Calculated properties

r2SCAN predicts that dilute O(B) in Cr23C6-type Co₂₃B₆ (remark: with a chemical potential of -0.57 eV for the replaced atom) has an impurity solution energy relative to its pure element of -0.07 eV. r2SCAN predicts that Cr as a dilute alloying solute in MAX-phase AlTi₂N (remark: it replaces Al; with a chemical potential of -0.78 eV for the replaced atom) has an impurity solution energy relative to its pure element of 0.68 eV. r2SCAN gives a dilute Ta solute in LaRh3Si2 (Imma) (remark: it replaces Si; with a chemical potential of -2.19 eV for the replaced atom) an impurity solution energy relative to its pure element of 0.15 eV. r2SCAN gives Se as a dilute alloying solute in CuAu-type PtNi (remark: it replaces Pt; with a chemical potential of -0.22 eV for the replaced atom) an impurity solution energy relative to its pure element of 0.88 eV. r2SCAN gives Ni as a dilute alloying solute in Ru₂GdSiC (Cmcm, no. 63) (remark: it replaces Ru; with a chemical potential of -0.44 eV for the replaced atom) an impurity solution energy relative to its pure element of -0.31 eV. r2SCAN+rVV10 predicts that a dilute Si solute in WTe2 (Pmn21) (remark: it replaces Te; with a chemical potential of -0.17 eV for the replaced atom) has an impurity solution energy relative to its pure element of 0.78 eV. r2SCAN gives dilute F(O) in Mn₃Ba₂Sb₂O₂ (I4/mmm, no. 139) (remark: with a chemical potential of -3.82 eV for the replaced atom) an impurity solution energy relative to its pure element of -4.38 eV. r2SCAN gives a dilute V solute in AgAu2 (Immm) (remark: it replaces Ag; with a chemical potential of -0.12 eV for the replaced atom) an impurity solution energy relative to its pure element of 0.06 eV. r2SCAN predicts that Sn as a dilute alloying solute in Rh₃La₄ (I-43d, no. 220) (remark: it replaces Rh; with a chemical potential of -1.44 eV for the replaced atom) has an impurity solution energy relative to its pure element of -1.10 eV. r2SCAN predicts that In as a dilute alloying solute in Mn (I-43m, no. 217) (remark: it replaces Mn) has an impurity solution energy relative to its pure element of -0.17 eV and a solute-induced volume change of 4.2 Å³ per solute atom. r2SCAN predicts that Ru as a dilute alloying solute in TiSi (Cmcm, no. 63) (remark: it replaces Ti; with a chemical potential of -1.52 eV for the replaced atom) has an impurity solution energy relative to its pure element of -0.01 eV. r2SCAN predicts that Sb as a dilute alloying solute in cubic antiperovskite CuMn₃N (remark: it replaces Cu; with a chemical potential of 0.0 eV for the replaced atom) has an impurity solution energy relative to its pure element of 0.27 eV. r2SCAN gives Co as a dilute alloying solute in K2NiF4-type RuSr₂O₄ (remark: it replaces Ru; with a chemical potential of -0.86 eV for the replaced atom) an impurity solution energy relative to its pure element of -1.46 eV. r2SCAN gives Ba as a dilute alloying solute in B2 AlRu (remark: it replaces Al; with a chemical potential of -1.42 eV for the replaced atom) an impurity solution energy relative to its pure element of 4.69 eV. r2SCAN predicts that dilute Y(Ti) in hexagonal TiB₂ (remark: with a chemical potential of -3.35 eV for the replaced atom) has an impurity solution energy relative to its pure element of -0.46 eV. r2SCAN predicts that Al as a dilute alloying solute in orthorhombic Mo₂C (remark: it replaces Mo; with a chemical potential of -0.08 eV for the replaced atom) has an impurity solution energy relative to its pure element of 0.27 eV.